Within r2SCAN meta-GGA, CsK₃Au₂BiSb in Pm is found to have an average bond length from Sb to its 2 closest atoms of 2.661 angstrom and an average bond length from Bi to its 2 closest atoms of 2.745 angstrom.